{"compound": "NdAu2Ge2", "space_group": "I4/mmm", "method": "rSCAN", "magnetization M [μB/atom]": 0.67}
{"compound": "body-centered cubic Tl", "method": "PBE", "D(E) averaged from about 0.2 eV below to about 0.2 eV above E_F [states/eV per atom]": 0.497, "⟨v_F⟩ [10⁵ m/s]": 11.70, "polarization-averaged intraband plasma energy [eV]": 7.965, "ρ × λ (directional average) [10⁻¹⁶ Ω m²]": 9.959}
{"compound": "orthorhombic In4As3Sb", "space_group": "Amm2, #38", "method": "PBEsol", "E_form [eV/atom]": -0.15}
{"compound": "SnC3Si", "space_group": "R3m", "method": "LDA", "directionally averaged hole effective mass (harmonic mean) [mₑ]": 0.392}